At the GGA-PBEsol level, Nb₆CN₅ in R32, #155 (remark: without LO-TO splitting) shows a maximum zone-center phonon frequency (no LO-TO splitting) of 673 cm^-1.
According to TM, the Mg-Y-Pd compound MgYPd₂ in P4/mmm, #123 has a mean density of states in a window of roughly ±0.2 eV centred on EF of 0.417 states/eV per atom and a Fermi-surface average of vF of 6.500 10⁵ m/s.
According to rVV10, As₂OSe₂ in C2/m, #12 has a formation energy from the elements of -0.40 eV atom⁻¹.
At the r²SCAN level, GeSi5N8 in F-43m (+0.8% uniaxial strain along [111]) shows a mean atomic volume of 8.6 Å3/atom.
At the r2SCAN+rVV10 level, the hafnium zirconium nitride Hf₂ZrN in Cmmm, #65 (-1.2% uniaxial strain along [010]) shows a mean atomic volume of 17.4 Å3/atom.
At the GGA-PBEsol level, PoAlGaO₄ in I4̄m2, #119 shows a mean atomic volume of 19.0 Å3/atom.
According to LDA, the strontium silver oxide SrAgO₂ in P4/mmm, #123 (+1.6% uniaxial strain along [001]) has a mean density of states in a window of roughly ±0.2 eV centred on EF of 0.160 states/eV per atom, a Fermi-surface average of vF of 8.037 10⁵ m/s, an elastic strain energy of 1.683 meV/atom and an applied uniaxial stress (σ > 0 for tension) of 2.299 GPa.
At the vdW-DF-cx level, Ti3MoS2Se6 in Pmm2 (remark: doubtful: it includes the strain energy of another functional's geometry) shows a formation energy from the elements of -1.04 eV atom⁻¹.
At the MACE-MPA-0 (machine-learned potential) level, the Hf-V-Cu compound Hf₂V₃Cu in R3̄m, #166 (remark: without LO-TO splitting) shows a maximum zone-center phonon frequency (no LO-TO splitting) of 250 cm^-1.
According to GGA-PBEsol, the scandium indium nitride ScInN₂ in R3̄m, #166 has a mean atomic volume of 11.9 Å3/atom.
According to PBEsol+D3(BJ), the calcium cadmium mercury fluoride CaCdHgF₆ in Imm2, #44 has a computed min. direct gap of 2.589 eV.
According to r²SCAN, the Sr-In-Bi compound SrIn₄Bi₂ in C2/m, #12 has a computed bandgap energy of 0.00 eV.
At the MACE-MPA-0 (machine-learned potential) level, ZnAlPO in Pca2₁, #29 shows a mean atomic volume of 15.7 Å3/atom.
According to PET-OMat-S (machine-learned potential), PrRhSi in P4/nmm has a mean atomic volume of 20.8 Å3/atom.
According to r²SCAN, PbHgSTe in Pmm2 has a mass per unit volume of 6.622 g cm⁻³, an average nearest-neighbor distance of 2.789 angstrom, a cell length a of 4.507 angstrom, a b lattice parameter of 4.794 angstrom, a c of 13.18 angstrom and an average Pb-site bond length (4 nearest neighbors) of 2.922 angstrom.
At the LAK level, TiTaCN in P31m, #157 shows a mean density of states in a window of roughly ±0.4 eV centred on EF of 0.366 states/eV per atom.
At the LDA level, YSAt in P2₁/m, #11 (on the lattice of BiSAt) shows a computed bandgap energy of 2.27 eV.
At the PBEsol+SOC level, the Fe-Co-Ga compound FeCo₃Ga₄ in P4/mmm, #123 (remark: doubtful) shows a mean density of states in a window of roughly ±0.2 eV centred on EF of 0.734 states/eV per atom.
At the HSE level, the Zr-Pd-Al compound Zr₂PdAl₃ in R3̄m, #166 (-1.5% uniaxial strain along [1-100]) shows a minimum optical phonon frequency ω_min at the Γ point (imaginary modes negative) of 120.8 cm^-1.
According to r²SCAN, CsBaBr3 in I4/mcm has a mean atomic volume of 46.3 Å3/atom.
At the GFN1-xTB (tight binding) level, Ga₄N₃As in P3m1, #156 (remark: without LO-TO splitting) shows a maximum zone-center phonon frequency (no LO-TO splitting) of 460 cm^-1.
According to r²SCAN, RbCaSbI₆ in P312, #149 has a minimum optical phonon frequency ω_min at the Γ point (imaginary modes negative) of 16.75 cm^-1.
According to PET-OMAD-S+D3(BJ) (machine-learned potential), InGaAl2N4 in R-3m (-3% uniaxial strain along [0001]) has a mean atomic volume of 9.2 Å3/atom.
According to HSE, the lithium calcium gallium nitride LiCa₄Ga₃N₆ in Im3̄m, #229 has a computed bandgap energy of 1.58 eV.